Q: What does r2SCAN+D3(BJ) give for In3 Te4 (space group R-3m) (+1.5% uniaxial strain along [0001])?
A: The average lateral strain is -0.223 %.